According to DFT-HSE06, Si_P in a sheet of P2WO8 (1 out of 6) (remark: doubtful) has an electron affinity of 9.1 eV. At the DFT-HSE06 level, neutral As_S (site 1 of 2) in La4GeAsS2 (P2/m) (32-site supercell, all Δμ = 0 relative to the elemental phases) (remark: doubtful: it includes the strain energy of another functional's geometry) shows an energy of formation of 1.3 eV. At the DFT-HSE06 level, a (001) slab of VW (P4/nmm) (12.2 Å slab) (remark: doubtful: it includes the strain energy of another functional's geometry) shows a surface energy γ of 4.1 J/m². According to r2SCAN+SOC, Sc4PdGa3 (P4/mmm) has a density of states within about 0.2 eV of the Fermi energy of 0.389 states/eV per atom.